HfZrO4 (hafnium zirconate) in Cmmm by SevenNet-l3i5 (machine-learned potential) → cell volume per atom 13.0 Å³ per atom
Sn2Mo in P6222 by HSE06@PBE (remark: doubtful: the step to a band edge, which was taken from another method's bands, may not hold here) → calculated band gap E_g 0.66 eV